Calculated properties

Calculations on a substitutional nickel impurity at the vanadium site in MgVO₃ (space group Cmcm) (1-in-6 replacement) with GGA-PBEsol (remark: doubtful: the moment doesn't fit the electron count, so bands are partly filled on this k-mesh) yield a total magnetization of the cell of 6.044 μB and a largest local magnetic moment (spin contribution) of 1.612 μB.
With GGA-PBEsol, we obtain for an ordered Na₀.₈Li₀.₂I(100) slab (space group Immm) (8.9 Å thin film) an ionization energy of 5.71 eV.
With r2SCAN+rVV10, we obtain for a substitutional iron impurity at the iridium site in D019 WIr₃ (1-in-18 replacement) a mean density of states in a window of roughly ±0.4 eV centred on E_F of 0.516 states/eV per atom, a spin polarisation near the Fermi level of 3.13 %, a total magnetization of the cell of 1.499 μB and a largest local magnetic moment (spin contribution) of 2.389 μB.
With BEEF-vdW, we obtain for a CrMoCN(112̄0) slab (space group P3m1) (5.6 Å thin film) (remark: doubtful: it includes the strain energy of another functional's geometry) a surface formation energy of 2.80 J m⁻².
With GGA-PBEsol, we obtain for a Na₆AsBi(112̄0) slab (space group P6̄m2) (5.2 Å thin film) an electron affinity of 2.59 eV.
Calculations on a neutral zinc vacancy in Nb₂Zn₃Ga (space group R3̄m) (24-atom supercell) with GGA-PBEsol yield a mean density of states in a window of roughly ±0.4 eV centred on E_F of 0.539 states/eV per atom.
Calculations on Hf₃TiV₂Ta₄C₁₀ (space group Pm) with MACE-MPA-0 (machine-learned potential) yield a formation energy from the elements of -0.72 eV atom⁻¹.
Calculations on a neutral titanium vacancy in Ba₂TiSnO₆ (space group Fm3̄m) (40-atom supercell) with PBEsol+U (remark: doubtful: the moment doesn't fit the electron count, so bands are partly filled on this k-mesh) yield a total magnetization of the cell of 3.534 μB and a largest local magnetic moment (spin contribution) of 0.301 μB.
Calculations on an atomically thin sheet of Pd₅SnTe₂ with r²SCAN yield a mean density of states in a window of roughly ±0.4 eV centred on E_F of 0.426 states/eV per atom.
With HSE, we obtain for ZrTiAs2 (space group R3m) a mean density of states in a window of roughly ±0.4 eV centred on E_F of 0.240 states/eV per atom.
Calculations on a substitutional lead impurity at the tin site in CuSn₂ (space group Fm3̄m) (1-in-16 replacement) with optB88-vdW (remark: doubtful) yield a mean density of states in a window of roughly ±0.4 eV centred on E_F of 0.467 states/eV per atom.
With LDA, we obtain for TaPdCu₄ (space group F4̄3m) (remark: doubtful: the average over energy may be far from the value at the Fermi level itself, and can even change the other way) a mean density of states in a window of roughly ±0.4 eV centred on E_F of 0.456 states/eV per atom.
Calculations on a Zr₃Fe₂Cu(110) slab (space group P4/mmm) (8.8 Å thin film) with GGA-PBEsol yield an electron work function of 4.03 eV.
With r²SCAN, we obtain for PtPd8As2 (space group P-1) an a of 4.064 Å, a length of lattice vector b of 6.417 Å and a lattice constant c of 7.357 Å.
Calculations on Mg₅Pt₂₀Zn₁₃Sn₂ (space group C2/m) (middle dopant–dopant configuration) with HSE yield a mean density of states in a window of roughly ±0.4 eV centred on E_F of 0.182 states/eV per atom.
Calculations on Re substituting for Ti in corundum-type Ti2O3 (space group R-3c) (1 in 16) with GGA-PBEsol yield an energy of substitution of 4.92 eV.